Simulation summary

When RhMg2CaBa (P4/mmm, #123) is calculated with r2SCAN meta-GGA, the bulk modulus is 36 GPa.
We ran r2SCAN+rVV10 on SrCuSb (I41md) and found that its formation energy is -0.8 eV per atom.